{"compound": "Sb2SeTe2", "system": "phosphorus substituting for selenium (PSe) in a sheet, 25% P doping", "method": "TPSS", "calculated largest eigenvalue gap in the neighborhood of the Fermi level [eV]": 0.905, "calculated gap between the highest occupied and lowest unoccupied levels [eV]": 0.000}
{"compound": "BiSbTe3", "system": "neutral tellurium-on-antimony antisite (TeSb) in a sheet, 20-atom simulation cell", "method": "HSEsol", "remark": "doubtful: a missing or small moment may come from starting with too little spin, or none", "calculated largest eigenvalue gap in the neighborhood of the Fermi level [eV]": 0.233, "calculated gap between the highest occupied and lowest unoccupied levels [eV]": 0.000, "total spin magnetic moment of the cell [μB]": 0.000, "highest spin moment of any atom [μB]": 0.000}